First-principles data

CaAg (space group No. 63), neutral silver-on-calcium antisite, 24-atom cell
functional: GGA-PBEsol
density of states within about 0.4 eV of the Fermi level: 0.511 states/eV per atom

monoclinic yttrium orthoniobate (010) surface, 5.5 Å film
functional: GGA-PBEsol
ionization potential: 7.1 eV

Co$_{3}$Ag (100) surface (space group No. 139), 5.5 Å film
functional: PW91
remark: doubtful: it includes the strain energy of another functional's geometry
surface energy: 2.1 J/m2

Cd1 Cl6 Pb1 Sn1 (space group P312)
functional: GGA-PBEsol
volume: 28 Å³/atom

LaFeO3 (space group Pm-3m)
functional: LDA
lattice constant a: 3.762 Å
density: 7.572 g/cm³
mean distance to the nearest neighbour: 2.037 Å
mean distance from La to its 12 nearest neighbours: 2.660 Å
experiment: LaFeO3 (orthorhombic perovskite, Pbnm setting, Pnma): density 6.656 g/cm³ (X-ray density)

GeSi9 (space group R3m), neutral Ge-on-Si antisite (site 3 of 9), 30-atom cell
functional: WC
computed widest gap near the Fermi level: 0.443 eV
computed gap between filled and empty levels: 0.443 eV

Al3Sn (space group I4/mmm)
functional: PET-OMAD-S (machine-learned potential)
volume: 19 Å³/atom

Cu (space group Fm-3m), (110) surface, 6.3 Å film
functional: WC
remark: doubtful: it includes the strain energy of another functional's geometry
surface energy: 1.8 J/m2
experiment: Cu (Fm-3m): mean surface energy 1.7 J/m² (solid-vapor)

YSc$_{2}$In$_{2}$N$_{5}$ (010) surface (space group No. 44), 9.2 Å film
functional: PBEsol0
electron affinity: 2.2 eV

In$_{2}$GaTe$_{4}$ (space group No. 156), two-dimensional structure, 1 layer
functional: LDA
formation energy: -0.2 eV/atom

WSTe (space group No. 187), neutral sulfur vacancy, 24-atom cell, from the pure elements
functional: MACE-MPA-0+D3(BJ) (machine-learned potential)
formation energy: 3.7 eV

selenium disulphide (space group No. 5)
functional: HSE
computed band gap: 2.2 eV

ordered GaSb$_{0.75}$P$_{0.25}$ (space group No. 215), lead replacing gallium, 1 in 16
functional: r²SCAN
density of states within about 0.4 eV of the Fermi level: 0.105 states/eV per atom

monoclinic Nb₄MnC₂S₄ (space group No. 10), Br_S (4-fold site), x_Br = 25%
functional: GGA-PBE
density of states within about 0.4 eV of the Fermi level: 0.374 states/eV per atom
spin polarisation near the Fermi level: -7.33 %
net spin moment of the cell: 4.279 μB
largest spin moment on one atom: 3.698 μB

Pb$_{6}$SSe$_{3}$Te$_{2}$ (space group No. 156), neutral sulfur-on-selenium antisite (site 1 of 3), 48-atom cell
functional: GGA-PBEsol
mean outward shift of the defect site's first shell of neighbours: -0.059 Å
largest shift of a host atom: 0.075 Å

ordered Hg$_{0.25}$Mg$_{0.75}$S$_{0.5}$Se$_{0.5}$ (11$\bar{2}$0) surface (space group No. 156), 8.3 Å film
functional: HSE06@PBE
computed band gap: 3.0 eV